{"compound": "surface reaction CHCHCCH* + O* ⟶ CHCHCC* + OH* on the Ru(10-15) slab", "method": "harmonic transition-state theory on optB88-vdW//rev-vdW-DF2", "remark": "the same calculation in rev-vdW-DF2 missed its lab check on barriers", "log10 of the forward rate constant in s⁻¹ at 200 °C, per site at unit coverages": 0.3, "log10 of the forward rate constant in s⁻¹ at 300 °C, per site at unit coverages": 2.6, "log10 of the forward rate constant in s⁻¹ at 400 °C, per site at unit coverages": 4.2, "log10 of the reverse rate constant in s⁻¹ at 300 °C, per site at unit coverages": 3.3}
{"compound": "electron-impact ion-pair formation from gas-phase CF3CHF giving CF3CF⁺ and H⁻", "system": "parent molecule: 1,2,2,2-tetrafluoroethyl radical", "method": "B2GP-PLYP-D3(BJ)//ωB97X-D3(BJ)", "remark": "not checked against measurements", "thermodynamic energy threshold E_thr at 0 K [eV]": 13.98}